Simulation summary

aqueous cleavage of the B-O bond of [B(OH)3-OSiH3]⁻ (a cluster model of borosilicate glass) by F⁻, 1 M etchant, +3 explicit H2O, dissociative route; ωB97M-V/SMD//B3LYP-D4 (remark: this method missed its lab check; continuum solvation is poor at so high a charge); Gibbs energy of the reactant complex relative to the separated reactants (25 °C) 30.6 kJ/mol; Gibbs energy of the first transition state relative to the separated reactants (B-O breaks, 25 °C) 60.7 kJ/mol; Gibbs energy of the intermediate relative to the separated reactants (with the bond broken and nothing in its place, 25 °C) 33.0 kJ/mol; Gibbs energy of the second transition state relative to the separated reactants (B-F forms, 25 °C) 60.9 kJ/mol; Gibbs energy of the product complex relative to the separated reactants (25 °C) 36.5 kJ/mol
HF2⁻-induced splitting of Si(NH2)3-NHBH2 (SiBN model cluster) at its Si–N bond under aqueous conditions, explicit solvation by 3 further H2O, 1 mol dm⁻³ etchant, by an associative mechanism; PBE0-D3(BJ)/SMD//B3LYP-D4 (remark: this method missed its lab check); Gibbs energy of the reactant complex relative to the separated reactants (25 °C) 18.4 kJ/mol; Gibbs energy of the first transition state relative to the separated reactants (Si-F forms, 25 °C) 32.4 kJ/mol; Gibbs energy of the first intermediate relative to the separated reactants (adduct, 25 °C) -19.6 kJ/mol; Gibbs energy of the second transition state relative to the separated reactants (H transfer, 25 °C) 72.1 kJ/mol; Gibbs energy of the second intermediate relative to the separated reactants (adduct, 25 °C) 46.7 kJ/mol; Gibbs energy of the third transition state relative to the separated reactants (Si-N breaks and H transfer, 25 °C) 57.0 kJ/mol
the aqueous cleavage of the Si-O bond of Si(CH3)2(OH)-OSi(OH)3 (a cluster model of a low-k organosilicate) by water, 3 further explicit waters, in pure water, associative path; PBE0-D3(BJ)/SMD//B3LYP-D4 (remark: this method missed its lab check); Gibbs energy of the reactant complex relative to the separated reactants (25 °C) -1.9 kJ/mol; Gibbs energy of the first intermediate relative to the separated reactants (adduct, 25 °C) 115.6 kJ/mol; Gibbs energy of the second intermediate relative to the separated reactants (adduct, 25 °C) 109.4 kJ/mol; Gibbs energy of the third transition state relative to the separated reactants (Si-O breaks and 3 H transfers, 25 °C) 127.1 kJ/mol; Gibbs energy of the product complex relative to the separated reactants (25 °C) 12.5 kJ/mol
bond-breaking attack by aqueous OH⁻, with N(CH3)4⁺ present, on the Si–C bond of the low-k SiOCH model cluster Si(OH)3–CH3, reactants plus 3 explicit H2O, preformed etchant complex conc. 1 M, associative mechanism; r²SCAN-D4/SMD//B3LYP-D4 (remark: this method missed its lab check); Gibbs energy of the reactant complex relative to the separated reactants (25 °C) -14.0 kJ/mol; Gibbs energy of the first transition state relative to the separated reactants (Si-O forms, 25 °C) 45.9 kJ/mol; Gibbs energy of the intermediate relative to the separated reactants (adduct, 25 °C) 30.7 kJ/mol; Gibbs energy of the second transition state relative to the separated reactants (Si-C breaks and H transfer, 25 °C) 117.5 kJ/mol; Gibbs energy of the product complex relative to the separated reactants (25 °C) -105.5 kJ/mol
the aqueous cleavage of the Si-N bond of SiF3-N(SiH3)2 (a cluster model of silicon nitride) by F⁻ with NH4⁺, 3 further explicit waters, etchant at 1 mol/L, its parts already together, associative path; LC-ωPBE-D3(BJ)/SMD//B3LYP-D4 (remark: this method missed its lab check); Gibbs energy of the reactant complex relative to the separated reactants (25 °C) 35.1 kJ/mol; Gibbs energy of the first intermediate relative to the separated reactants (adduct, 25 °C) -30.7 kJ/mol; Gibbs energy of the second transition state relative to the separated reactants (Si-O forms, 25 °C) -1.0 kJ/mol; Gibbs energy of the second intermediate relative to the separated reactants (adduct, 25 °C) -6.2 kJ/mol; Gibbs energy of the third transition state relative to the separated reactants (H transfer, 25 °C) 6.4 kJ/mol; Gibbs energy of the third intermediate relative to the separated reactants (adduct, 25 °C) -3.7 kJ/mol
aqueous cleavage of the Si-Ge bond of Si(OSiH3)2(GeH3)-GeH3 (a cluster model of SiGe under its native oxide) by water, in neat water with 3 additional explicit waters, direct route without adduct formation; ωB97M-V/C-PCM//B3LYP-D4 (remark: this method missed its lab check); Gibbs energy of the reactant complex relative to the separated reactants (25 °C) 36.8 kJ/mol; Gibbs energy of the first transition state relative to the separated reactants (Si-O forms, Si-Ge breaks and H transfer, 25 °C) 81.0 kJ/mol; Gibbs energy of the intermediate relative to the separated reactants (with the bond broken and a new group on the center, 25 °C) 58.9 kJ/mol; Gibbs energy of the product complex relative to the separated reactants (25 °C) -80.7 kJ/mol
the aqueous cleavage of the Si-O bond of Si(CH3)3-OSiH3 (a cluster model of a low-k organosilicate) by HF, 3 further explicit waters, etchant at 1 mol/L, associative path; LC-ωPBE-D3(BJ)/SMD//B3LYP-D4 (remark: this method missed its lab check); Gibbs energy of the reactant complex relative to the separated reactants (25 °C) 29.1 kJ/mol; Gibbs energy of the intermediate relative to the separated reactants (adduct, 25 °C) 111.0 kJ/mol; Gibbs energy of the product complex relative to the separated reactants (25 °C) 22.4 kJ/mol
reaction of HF2⁻(aq) with the low-k SiOCH model cluster Si(CH3)(OH)2-OH that cleaves the Si–O bond, explicit solvation by 3 further H2O, 1 mol dm⁻³ etchant, by an associative mechanism; ωB97M-V/SMD//B3LYP-D4 (remark: this method missed its lab check); Gibbs energy of the reactant complex relative to the separated reactants (25 °C) 9.4 kJ/mol; Gibbs energy of the first transition state relative to the separated reactants (Si-F forms and H transfer, 25 °C) 63.6 kJ/mol; Gibbs energy of the first intermediate relative to the separated reactants (adduct, 25 °C) 42.9 kJ/mol; Gibbs energy of the second transition state relative to the separated reactants (2 H transfers, 25 °C) 54.4 kJ/mol; Gibbs energy of the second intermediate relative to the separated reactants (adduct, 25 °C) 39.5 kJ/mol; Gibbs energy of the third intermediate relative to the separated reactants (adduct, 25 °C) 37.0 kJ/mol
the aqueous cleavage of the B-O bond of [B(OH)2F-OSiH3]⁻ (a cluster model of borosilicate glass) by water, 3 further explicit waters, in pure water, dissociative path; ωB97M-V/SMD//B3LYP-D4 (remark: this method missed its lab check); Gibbs energy of the reactant complex relative to the separated reactants (25 °C) 9.1 kJ/mol; Gibbs energy of the first transition state relative to the separated reactants (B-O breaks, 25 °C) 64.5 kJ/mol; Gibbs energy of the intermediate relative to the separated reactants (with the bond broken and nothing in its place, 25 °C) 42.0 kJ/mol; Gibbs energy of the second transition state relative to the separated reactants (B-O forms, 25 °C) 62.1 kJ/mol; Gibbs energy of the product complex relative to the separated reactants (25 °C) 18.3 kJ/mol
aqueous cleavage of the Si-P bond of SiH2(OH)-PH2 (a cluster model of phosphorus-doped silicon) by HF, explicit solvation by 3 further H2O, 1 mol dm⁻³ etchant, by an associative mechanism; ωB97M-V/SMD//B3LYP-D4 (remark: this method missed its lab check); Gibbs energy of the reactant complex relative to the separated reactants (25 °C) 25.9 kJ/mol; Gibbs energy of the first transition state relative to the separated reactants (Si-F forms and 2 H transfers, 25 °C) 54.3 kJ/mol; Gibbs energy of the intermediate relative to the separated reactants (adduct, 25 °C) 53.8 kJ/mol; Gibbs energy of the product complex relative to the separated reactants (25 °C) -70.4 kJ/mol
Si nitride Si-N bond cleavage by HF + H3O⁺ (SiH(OH)2-NHSiH3 cluster, water as solvent), reactants plus 3 explicit H2O, preformed etchant complex conc. 1 M, associative mechanism; LC-ωPBE-D3(BJ)/SMD//B3LYP-D4 (remark: this method missed its lab check); Gibbs energy of the reactant complex relative to the separated reactants (25 °C) 21.1 kJ/mol; Gibbs energy of the first transition state relative to the separated reactants (Si-F forms and H transfer, 25 °C) 29.8 kJ/mol; Gibbs energy of the intermediate relative to the separated reactants (adduct, 25 °C) -28.0 kJ/mol; Gibbs energy of the second transition state relative to the separated reactants (Si-N breaks, 25 °C) -13.4 kJ/mol; Gibbs energy of the product complex relative to the separated reactants (25 °C) -60.6 kJ/mol
aqueous cleavage of the Si-H bond of Si(SiH3)3-H (a cluster model of silicon) by acid hydrolysis with H3O⁺, 3 extra explicit H2O, [etchant] = 1 M, direct route, no adduct; LC-ωPBE-D3(BJ)/SMD//B3LYP-D4 (remark: this method missed its lab check; probably too high, as the hydronium must stay beside the bond); Gibbs energy of the reactant complex relative to the separated reactants (25 °C) 33.2 kJ/mol; Gibbs energy of the transition state relative to the separated reactants (Si-O forms, Si-H breaks and 3 H transfers, 25 °C) 136.7 kJ/mol; Gibbs energy of the product complex relative to the separated reactants (25 °C) 10.3 kJ/mol
cleavage of the Ge–Sn bond by aqueous F⁻ in the Ge(OH)3-SnH3 cluster model of GeSn, explicit solvation by 3 further H2O, 1 mol dm⁻³ etchant, by an associative mechanism; ωB97M-V/SMD//B3LYP-D4 (remark: this method missed its lab check); Gibbs energy of the reactant complex relative to the separated reactants (25 °C) 29.5 kJ/mol; Gibbs energy of the first transition state relative to the separated reactants (Ge-F forms, 25 °C) 43.9 kJ/mol; Gibbs energy of the first intermediate relative to the separated reactants (adduct, 25 °C) 37.6 kJ/mol; Gibbs energy of the second transition state relative to the separated reactants (Ge-Sn breaks, 25 °C) 96.3 kJ/mol; Gibbs energy of the second intermediate relative to the separated reactants (with the bond broken and a new group on the center, 25 °C) 92.6 kJ/mol; Gibbs energy of the third transition state relative to the separated reactants (Ge-O forms, 25 °C) 97.9 kJ/mol
the aqueous cleavage of the Si-O bond of Si(OSiH3)3-OH (a cluster model of SiO2) by H3PO4, 3 further explicit waters, etchant at 1 mol/L, associative path; LC-ωPBE-D3(BJ)/SMD//B3LYP-D4 (remark: this method missed its lab check); Gibbs energy of the reactant complex relative to the separated reactants (25 °C) 20.9 kJ/mol; Gibbs energy of the first transition state relative to the separated reactants (Si-O forms, 25 °C) 58.3 kJ/mol; Gibbs energy of the first intermediate relative to the separated reactants (adduct, 25 °C) 52.0 kJ/mol; Gibbs energy of the second transition state relative to the separated reactants (H transfer, 25 °C) 64.7 kJ/mol; Gibbs energy of the second intermediate relative to the separated reactants (adduct, 25 °C) 56.2 kJ/mol; Gibbs energy of the third transition state relative to the separated reactants (Si-O breaks, 25 °C) 61.0 kJ/mol
the aqueous cleavage of the Ti-N bond of Ti(OH)3-NHTi(OH)3 (a cluster model of the oxidised surface of a nitride of Ti) by H3PO4, 3 further explicit waters, etchant at 1 mol/L, a path on which the metal first binds the new group; LC-ωPBE-D3(BJ)/SMD//B3LYP-D4 (remark: this method missed its lab check; includes the metal's uptake of water; the metal may hold too few waters; forms with a further bridge, which can be much lower, were left out); Gibbs energy of the reactant complex relative to the separated reactants (25 °C) -18.9 kJ/mol; Gibbs energy of the first transition state relative to the separated reactants (Ti-O forms, 25 °C) -6.6 kJ/mol; Gibbs energy of the intermediate relative to the separated reactants (with the bond whole and a new group other than water on the metal, 25 °C) -60.6 kJ/mol; Gibbs energy of the second transition state relative to the separated reactants (Ti-N breaks, 25 °C) -19.8 kJ/mol; Gibbs energy of the product complex relative to the separated reactants (25 °C) -81.9 kJ/mol
cleavage of the Ge–Si bond by aqueous F⁻ in the Ge(SiH3)(OH)2-SiH3 cluster model of SiGe, explicit solvation by 4 further H2O, 1 mol dm⁻³ etchant, by an associative mechanism; r²SCAN-D4/SMD//B3LYP-D4 (remark: this method missed its lab check); Gibbs energy of the reactant complex relative to the separated reactants (25 °C) 11.1 kJ/mol; Gibbs energy of the first transition state relative to the separated reactants (Ge-F forms, 25 °C) 32.4 kJ/mol; Gibbs energy of the first intermediate relative to the separated reactants (adduct, 25 °C) 24.5 kJ/mol; Gibbs energy of the second transition state relative to the separated reactants (Ge-Si breaks, 25 °C) 115.7 kJ/mol; Gibbs energy of the second intermediate relative to the separated reactants (with the bond broken and a new group on the center, 25 °C) 110.4 kJ/mol; Gibbs energy of the third transition state relative to the separated reactants (2 H transfers, 25 °C) 114.3 kJ/mol
aqueous cleavage of the Ge-Ge bond of GeH2(GeH3)-GeH3 (a cluster model of germanium) by acid hydrolysis with H3O⁺, 3 extra explicit H2O, [etchant] = 1 M, direct route, no adduct; PBE0-D3(BJ)/SMD//B3LYP-D4 (remark: this method missed its lab check); Gibbs energy of the reactant complex relative to the separated reactants (25 °C) 28.9 kJ/mol; Gibbs energy of the transition state relative to the separated reactants (Ge-O forms, Ge-Ge breaks and 2 H transfers, 25 °C) 190.1 kJ/mol; Gibbs energy of the product complex relative to the separated reactants (25 °C) 58.9 kJ/mol
aqueous cleavage of the Sn-O bond of Sn(OH)3-OZn(OH)(H2O)2 (a cluster model of an oxide of In, Ga, Zn or Sn, such as IGZO or ITO) by H3PO4, 3 additional explicit water molecules, 1 M etchant, pathway in which the metal first binds the incoming group; PBE0-D3(BJ)/SMD//B3LYP-D4 (remark: this method missed its lab check; includes the metal's uptake of water; the metal may hold too few waters; forms with a further bridge, which can be much lower, were left out); Gibbs energy of the reactant complex relative to the separated reactants (25 °C) -112.8 kJ/mol; Gibbs energy of the first intermediate relative to the separated reactants (with the bond whole and a new group other than water on the metal, 25 °C) -135.7 kJ/mol; Gibbs energy of the second intermediate relative to the separated reactants (with the bond whole and a new group other than water on the metal, 25 °C) -110.0 kJ/mol; Gibbs energy of the third transition state relative to the separated reactants (Sn-O breaks, 25 °C) -94.1 kJ/mol; Gibbs energy of the product complex relative to the separated reactants (25 °C) -106.1 kJ/mol
the aqueous oxidation of the Si-Si bond of SiH(GeH3)2-SiH3 (a cluster model of SiGe) by HO2⁻, 3 further explicit waters, etchant at 1 mol/L, multistep oxidation; PBE0-D3(BJ)/SMD//B3LYP-D4 (remark: this method missed its lab check); Gibbs energy of the reactant complex relative to the separated reactants (25 °C) 32.5 kJ/mol; Gibbs energy of the first transition state relative to the separated reactants (Si-O forms, 25 °C) 41.1 kJ/mol; Gibbs energy of the intermediate relative to the separated reactants (with the bond whole, 25 °C) 22.4 kJ/mol; Gibbs energy of the second transition state relative to the separated reactants (Si-O forms, Si-Si breaks and O-O breaks, 25 °C) 49.7 kJ/mol; Gibbs energy of the product complex relative to the separated reactants (25 °C) -460.7 kJ/mol
the aqueous oxidation of the Si-Si bond of Si(SiH3)2(OH)-SiH3 (a cluster model of silicon) by H2O2, 1 further explicit water, etchant at 1 mol/L, multistep oxidation; ωB97M-V/C-PCM//B3LYP-D4 (remark: this method missed its lab check); Gibbs energy of the reactant complex relative to the separated reactants (25 °C) 29.2 kJ/mol; Gibbs energy of the first transition state relative to the separated reactants (Si-O forms and 2 H transfers, 25 °C) 120.9 kJ/mol; Gibbs energy of the intermediate relative to the separated reactants (adduct, 25 °C) 100.8 kJ/mol; Gibbs energy of the second transition state relative to the separated reactants (Si-O forms, Si-Si breaks, O-O breaks and 2 H transfers, 25 °C) 126.2 kJ/mol; Gibbs energy of the product complex relative to the separated reactants (25 °C) -502.2 kJ/mol
Si(SiH3)(OH)2-SiH3 + HF2⁻ + NH4⁺ (aqueous Si–Si cleavage, Si cluster model), reactants plus 3 explicit H2O, preformed etchant complex conc. 1 M, associative mechanism; r²SCAN-D4/SMD//B3LYP-D4 (remark: this method missed its lab check); Gibbs energy of the reactant complex relative to the separated reactants (25 °C) 5.2 kJ/mol; Gibbs energy of the first transition state relative to the separated reactants (Si-F forms, 25 °C) 44.8 kJ/mol; Gibbs energy of the intermediate relative to the separated reactants (adduct, 25 °C) 29.2 kJ/mol; Gibbs energy of the second transition state relative to the separated reactants (Si-Si breaks and H transfer, 25 °C) 53.0 kJ/mol; Gibbs energy of the product complex relative to the separated reactants (25 °C) -107.2 kJ/mol
the aqueous cleavage of the Ge-O bond of GeH2(SiH3)-OH (a cluster model of SiGe) by H3PO4, 3 further explicit waters, etchant at 1 mol/L, associative path; LC-ωPBE-D3(BJ)/SMD//B3LYP-D4 (remark: this method missed its lab check); Gibbs energy of the reactant complex relative to the separated reactants (25 °C) 16.3 kJ/mol; Gibbs energy of the first transition state relative to the separated reactants (Ge-O forms and H transfer, 25 °C) 45.0 kJ/mol; Gibbs energy of the intermediate relative to the separated reactants (adduct, 25 °C) 12.6 kJ/mol; Gibbs energy of the product complex relative to the separated reactants (25 °C) -3.6 kJ/mol
breaking of the Si–O bond in the SiO2 model compound Si(OH)2F-OSi(OH)3 by the HO2⁻ ion (its O–O bond remaining unbroken) under aqueous conditions, explicit solvation by 3 further H2O, 1 mol dm⁻³ etchant, by an associative mechanism; ωB97M-V/SMD//B3LYP-D4 (remark: this method missed its lab check); Gibbs energy of the reactant complex relative to the separated reactants (25 °C) -31.4 kJ/mol; Gibbs energy of the first transition state relative to the separated reactants (Si-O forms, 25 °C) -1.8 kJ/mol; Gibbs energy of the intermediate relative to the separated reactants (adduct, 25 °C) -31.4 kJ/mol; Gibbs energy of the second transition state relative to the separated reactants (Si-O breaks, 25 °C) 23.5 kJ/mol; Gibbs energy of the product complex relative to the separated reactants (25 °C) -22.6 kJ/mol
Si-O bond breaking by H2O, with assistance from NH3, in the water-solvated Si(OH)3-OSiH3 cluster model of SiO2, explicit solvation by 3 further H2O, 1 mol dm⁻³ etchant, by an associative mechanism; LC-ωPBE-D3(BJ)/SMD//B3LYP-D4 (remark: this method missed its lab check); Gibbs energy of the reactant complex relative to the separated reactants (25 °C) 8.9 kJ/mol; Gibbs energy of the first transition state relative to the separated reactants (Si-O forms and H transfer, 25 °C) 56.2 kJ/mol; Gibbs energy of the intermediate relative to the separated reactants (adduct, 25 °C) 40.4 kJ/mol; Gibbs energy of the second transition state relative to the separated reactants (Si-O breaks, 25 °C) 64.7 kJ/mol; Gibbs energy of the product complex relative to the separated reactants (25 °C) 21.3 kJ/mol